formula & space group & theory & formation energy from the elements [eV per atom] & experimental value \\
\hline
Ca$_2$Mo$_3$O$_8$ & No. 160 & r²SCAN & -2.5 & - \\
Zr$_5$Ta$_3$C$_8$ & No. 166 & GGA-PBE & -0.8 & - \\
La$_2$AlGe$_2$ & No. 63 & r²SCAN & -0.8 & - \\
BaY$_2$F$_8$ & No. 12 & HSE & -4.3 & - \\
Cu$_3$Be$_2$B$_2$S$_7$ & No. 5 & GGA-PBE & -0.5 & - \\
LuHfCu$_3$Al & No. 186 & r²SCAN & -0.3 & - \\
TaSCl & No. 157 & r²SCAN+rVV10 & -1.2 & - \\
V$_8$O$_7$F$_2$ & No. 166 & r²SCAN+rVV10 & -2.4 & - \\
ScOs$_2$Ga$_5$ & No. 139 & r²SCAN & -0.2 & - \\
Nd$_2$Sb & No. 139 & GGA-PBE & -0.9 & - \\
GdBi6Te2 & P-3m1 & r²SCAN & -0.5 & - \\
orthorhombic NaClO$_4$ & No. 63 & PBE0 & -0.6 & formation enthalpy -383.3 kJ/mol (298 K) \\
Y$_6$Pd$_2$Sn & No. 71 & r²SCAN & -0.6 & - \\
triclinic ordered ReSe1.5S0.5 & P-1, No. 2 & r²SCAN+rVV10 & -0.5 & - \\
TlCa$_2$SbTe$_4$ & No. 160 & r²SCAN & -1.1 & - \\
VAsO$_4$ & No. 109 & r²SCAN & -1.9 & - \\
As4TeSe5 & Cm & r²SCAN+rVV10 & -0.1 & - \\
Li3VO4 & Pmn21 & r²SCAN & -2.6 & - \\
K$_2$NaAlP$_2$ & No. 72 & vdW-DF3-opt2 & -0.6 & - \\
Re2GaAlGe2 & P4/nmm & r²SCAN & -0.1 & - \\
Rb$_2$AgNiF$_5$ & No. 123 & r²SCAN+U & -2.4 & - \\
Mn$_2$Fe$_8$Co$_7$B$_2$ & No. 65 & GGA-PBE & -0.1 & - \\
Lu$_4$(CN$_2$)$_3$Cl$_6$ & No. 1 & GGA-PBE & -1.4 & - \\
Ni$_4$CoO$_5$ & No. 87 & r²SCAN+U & -1.2 & - \\
SrNi & No. 63 & r²SCAN & 0.0 & - \\
Ba$_2$TiVO$_6$ & No. 107 & r²SCAN & -3.2 & - \\
CdMnO$_2$ & No. 12 & r²SCAN+U & -1.6 & - \\
Cs$_2$ThSe$_3$ & No. 63 & r²SCAN+rVV10 & -1.7 & - \\
Tm$_3$NbO$_7$ & No. 8 & GGA-PBE & -3.4 & - \\
ordered NbSe$_{1.5}$S$_{0.5}$ & No. 156 & optB86b-vdW & -0.9 & - \\
Th$_3$Pt$_3$Bi$_4$ & No. 220 & GGA-PBE & -0.9 & - \\
ordered Cs$_{0.5}$Li$_{0.5}$TlCl$_3$ & No. 156 & rev-vdW-DF2 & -1.4 & - \\